DFT results

r²SCAN+rVV10 run on Cs3Ce2US6 in C2/m, No. 12 finished: Ce-projected spin moment magnitude from a calculation with spin-orbit coupling = 1.03 μ_B, U-projected spin moment magnitude from a calculation with spin-orbit coupling = 2.40 μ_B, total spin magnetic moment with spin-orbit coupling = 4.86 μB per formula unit
r2SCAN run on Y5Mg4Hf in P4/mmm, No. 123 finished: net spin moment = 0.1 Bohr magnetons per atom
r²SCAN+rVV10 run on CaSc2Te4 in Imma, No. 74 finished: C44 = 20.8 GPa, C55 = 21.1 GPa, C66 = 36.3 GPa
r²SCAN+U run on CsCr3F9 in P6/mmm finished: cell volume per atom = 15 Å³ per atom
r²SCAN+rVV10 run on LuTa6Cl18 in R-3 finished: zz component of the Lu electric-field-gradient tensor in its principal axis system = -1.79 ×10²¹ V/m², EFG asymmetry (Lu) = 0.00, Lu quadrupolar coupling magnitude = 151 MHz, highest Lu NQR frequency = 32.5 MHz, zz component of the Ta electric-field-gradient tensor in its principal axis system = -15.3 ×10²¹ V/m², EFG asymmetry (Ta) = 0.01
HSE06 run on K2CrF6 (potassium hexafluorochromate(IV)) in P63mc, No. 186 finished: computed VBM–CBM gap = 3.3 eV
r²SCAN+rVV10 run on Na3CaEu2BiSb2 in Amm2, No. 38 finished: density-of-states mass of conduction electrons = 0.52 mₑ, CB effective density of states at 300 K = 9.4e+18 cm⁻³, CB1–CB2 separation within the CBM spin channel = 0.45 eV, effective hole mass = 2.2 mₑ, valence-band density-of-states effective mass = 2.9 mₑ, effective density of states in the valence band at 300 K = 1.2e+20 cm⁻³
r2SCAN run on YP7 in P21/c, No. 14 finished: bulk elastic modulus = 63 GPa